Simulation summary

## Mn2FeB6 (P63/mmc)
r2SCAN meta-GGA results
energy of formation: -0.20 eV/atom